DFT results

According to G0W0@r²SCAN, Ta4CN3 [P-6m2] has a lifetime of electrons at 2 eV by G0W0 of 11.9 fs, an inelastic mean free path of electrons at 2 eV by G0W0 of 6.3 nm, an inelastic mean free path of electrons at 5 eV by G0W0 of 1.3 nm, a lifetime of holes at 2 eV by G0W0 of 4.2 fs and an inelastic mean free path of holes at 2 eV by G0W0 of 1.3 nm.
According to r²SCAN+rVV10, for the best-conducting or the mean polarisation, AgTe₃ [Im-3m] (wavelength: 633, thickness: 10) has an energy of the lowest plasmon for the best-conducting or the mean polarisation of 2.89 eV.
At the r2SCAN level, HfPtO₄ [Imma] shows a shear modulus of 82 GPa and a Young's modulus of 214 GPa.
At the r2SCAN level, NiAs-type BaO shows a volume of 21.2 Å³ per atom.
At the r2SCAN level, Ga₁₂Zn₅O₂N₁₄(410) [Pm] shows a surface energy of 1.58 J/m².
At the Boltzmann equation in PET-OMat, on a structure that the potential relaxed and DFT didn't level, Hf₇CeO₁₆ [C2] (temperature: 300) shows a share of the lattice thermal conductivity that is tunnelling between modes at 300 K by the Boltzmann equation in a learned potential of 8.50 %, a share of the heat-carrying phonons' scattering that is by four-phonon collisions at 300 K by the Boltzmann equation in a learned potential of 3.7 %, a free path beyond which half of the heat is carried at 300 K by the Boltzmann equation in a learned potential of 38.5 nm, a lattice thermal conductivity along a at 300 K by the Boltzmann equation in a learned potential of 7.60 W/(m K), a lattice thermal conductivity along b at 300 K by the Boltzmann equation in a learned potential of 5.09 W/(m K) and a lattice thermal conductivity along c at 300 K by the Boltzmann equation in a learned potential of 7.12 W/(m K).
At the Boltzmann equation in PET-MAD, on a structure that the potential relaxed and DFT didn't level, Mo₃La₂O₁₂ [C2/c] (temperature: 300) shows a mean lattice thermal conductivity at 300 K by the Boltzmann equation in a learned potential of 1.37 W/(m K), a lattice thermal conductivity in its best direction at 300 K by the Boltzmann equation in a learned potential of 1.60 W/(m K), a lattice thermal conductivity in its worst direction at 300 K by the Boltzmann equation in a learned potential of 1.21 W/(m K), a ratio of the best direction's lattice thermal conductivity to the worst's at 300 K by the Boltzmann equation in a learned potential of 1.32, a mean lattice thermal conductivity with one isotope of each element at 300 K by the Boltzmann equation in a learned potential of 1.38 W/(m K) and a mean width of the phonons, as a share of their frequency, at 300 K by the Boltzmann equation in a learned potential of 3.36 %.
At the isotropic Eliashberg theory in r²SCAN level, Be₄Hf₃C₅ [R-3m] shows a superconducting temperature by isotropic Eliashberg theory in r2SCAN of 0.0 K.